* hexagonal Nb₄B₂SnS (P6̄m2), (112̄0) face, 6.6 Å thick layer: LDA vacuum work function 4.10 eV
* CoPt6In (Pmmm), Ni substituting for Co, 1 in 4: GGA-PBEsol electronic DOS in a window of about ±0.4 eV centered on the Fermi energy 1.028 states/eV per atom, near-EF spin polarization -0.54 %, net spin magnetic moment per cell 1.916 μ_B, largest local magnetic moment (spin contribution) 2.145 μ_B